compound  system  method  remark  thermochemical threshold energy at 0 K [eV]
gas-phase dissociative electron attachment e⁻ + MePO3H2 → CH3PO2OH⁻ + H  parent molecule: methylphosphonic acid  B2GP-PLYP-D3(BJ)//ωB97X-D3(BJ)  not checked against measurements  0.81